tetragonal TlAgC<sub>2</sub>N<sub>2</sub> (#123); HSE06 hybrid DFT; theoretical electronic band gap 3.19 eV